First-principles data

rev-vdW-DF2 gives the reaction Si2* → 2 Si* on Al-terminated γ-TiAl(110) (remark: the saddle has no imaginary mode on a rigid slab) a silicon–silicon distance in the transition structure (bond being broken) of 3.80 Å, a net QTAIM charge on the adsorbate in the transition state of -2.64 e and a ZPE correction to the forward barrier of -0.02 eV.